| Crystal | Space group | Case | Theory | Remark | Result |
|---|---|---|---|---|---|
| Cd16PdTe16 | R3m | (10-11) surface | r2SCAN meta-GGA | - | surface energy γ 0.26 J m-2 |
| trigonal V15IrTiMg31O72 | P3 | - | HSE06 hybrid DFT | - | calculated band gap with SOC 1.38 eV |
| tetragonal WBaO4 | - | ion: H, by: interstitial, directions: 1 | a learned potential (on structures that it relaxed and DFT didn't) | - | Em (H_i, lowest-barrier path, MLIP) 0.27 eV |
| MgScCrS4 | Imma | - | r2SCAN meta-GGA | - | shear elastic modulus 31 GPa; Young's modulus (Y) 82 GPa |
| trigonal Sc2TeO6 | P321 | - | r2SCAN meta-GGA | - | shear elastic modulus 73 GPa; Young's modulus (Y) 191 GPa |
| hexagonal TbTlS2 | P63/mmc | - | r²SCAN+rVV10 | - | atomic volume 25.9 A^3/atom |
| Lu2YC | Immm | no spin | r²SCAN+D4 | - | ΔEf -0.26 eV per atom |
| HgZn2BeTe4 | P-4m2 | - | G0W0 with spin-orbit coupling | - | calculated band gap Eg 1.71 eV |
| rhombohedral Ti24Ge5N21 | R3m | - | r2SCAN meta-GGA | - | atomic volume 10.7 A^3/atom |
| triclinic Ti7Gd8O24 | P-1 | - | r2SCAN meta-GGA | - | ΔEf -3.53 eV per atom |
| orthorhombic GaWVB2 | Pmmn | - | r2SCAN meta-GGA | - | shear elastic modulus 164 GPa; Young's modulus (Y) 405 GPa |
| Sc4As3Te | Pm-3m | - | r²SCAN+rVV10 | - | atomic volume 21.5 A^3/atom |
| triclinic Hf8Ba16S35 | P1 | - | HSE06 hybrid DFT | - | calculated min. direct gap 0.91 eV |
| orthorhombic Sc2BeTe4 | Pnma | - | r²SCAN+rVV10 | - | bulk modulus K 50 GPa |
| trigonal V6Ca2Ba8O25 | P3 | point defect O_i | r2SCAN meta-GGA | - | binding energy of a single interstitial O atom 0.99 eV; ΔV on adding one O atom -0.2 Å3; M_tot(host cell + one O atom) − M_tot(host cell) 0.00 μB |
| monoclinic Ca5TlGe9O24 | Cm | - | HSE06 hybrid DFT | - | calculated band gap with SOC 1.83 eV; calculated density 5.21 g/cm3; E_hull (compound itself excluded from the hull) 43 meV per atom |
| orthorhombic Ba3CsGe4 | Pmmn | - | r2SCAN meta-GGA | - | shear elastic modulus 16 GPa; Young's modulus (Y) 39 GPa |
| Ni2GeSb | Pmmn | (111) surface | RPBE | on (111), C next to Ni, O to Ge and Ni | RPBE energy barrier for dissociative chemisorption of CO2(g) 1.44 eV; CO2 dissociation TS energy (RPBE) 1.44 eV; dissociative chemisorption energy of CO2 with fragments on neighbouring sites at the RPBE level 0.97 eV |
| orthorhombic BeLu2S4 | Pnma | - | r2SCAN meta-GGA | - | atomic volume 21.4 A^3/atom |
| monoclinic Ti2HfPdS6 | Cm | - | r2SCAN meta-GGA | - | bulk modulus K 59 GPa |
| Ti4Pt2C3 | P-3m1 | - | r2SCAN meta-GGA | - | calculated density 9.41 g/cm3; cohesive energy Ec 6.79 eV per atom; N(EF) 0.316 per eV per atom |
| orthorhombic Mn2GeTe | Ima2 | - | r2SCAN meta-GGA | - | maximum atomic magnetic moment μ_max 4.16 μB; saturation magnetic polarisation Js 0.00 T; absolute DOS spin polarization at EF 0.00 % |
| hexagonal Al3RbCs2Si3 | P63/mcm | - | r2SCAN meta-GGA | - | atomic volume 32.0 A^3/atom |
| YTc3B2 | P6/mmm | - | r2SCAN meta-GGA | - | shear elastic modulus 68.9 GPa; Young's modulus (Y) 186 GPa |